{"compound": "boron nitride (BN)", "space_group": "F-43m", "system": "Ni_{B} defect, charge +1, spin 1, about Cs symmetry, nucleus: N with 3 B at 1.55 to 1.56 Å and 1 Ni at 1.77 Å, 1.77 Å from the atom with the most spin", "method": "HSE06", "principal ¹⁴N hyperfine value (smallest in size) [MHz]": 4.26, "principal ¹⁴N hyperfine value (middle in size) [MHz]": 4.35, "principal ¹⁴N hyperfine value (largest in size) [MHz]": -5.91, "core-polarization part of the isotropic ¹⁴N hyperfine coupling [MHz]": 2.69}
{"compound": "wurtzite aluminium nitride", "space_group": "P63mc", "system": "Sb_{N} defect, charge +3, spin 3/2, about C3v symmetry, nucleus: N with 4 Al at 1.82 to 1.91 Å, 3.42 Å from the atom with the most spin, mean of 3 alike", "method": "HSE06", "remark": "the ground state is unsure", "principal ¹⁴N hyperfine value (smallest in size) [MHz]": 1.00, "principal ¹⁴N hyperfine value (middle in size) [MHz]": 1.02, "principal ¹⁴N hyperfine value (largest in size) [MHz]": 3.94, "core-polarization part of the isotropic ¹⁴N hyperfine coupling [MHz]": -0.87}
{"compound": "wurtzite GaN", "space_group": "P63mc", "system": "Pd on Ga's site, charge -1, spin 1, about Cs symmetry, nucleus: N with 3 Ga at 1.87 to 1.91 Å and 1 Pd at 2.15 Å, 2.15 Å from the atom with the most spin, mean of 2 alike", "method": "HSE06", "principal ¹⁴N hyperfine value (smallest in size) [MHz]": 1.82, "principal ¹⁴N hyperfine value (middle in size) [MHz]": 3.38, "principal ¹⁴N hyperfine value (largest in size) [MHz]": 9.28, "core-polarization part of the isotropic ¹⁴N hyperfine coupling [MHz]": -2.73}